Simulation summary

According to r2SCAN+rVV10, the reaction Si-H* + SiH2(NHtBu)2 → Si-SiH2(NHtBu)* + tBuNH2 (ligand exchange on a hydrogen-ended surface) on Si(100)-(2×1), with one H on each dimer atom (1.18 nm² cell) has a length of the new Si-Si bond in the product of 2.37 Å.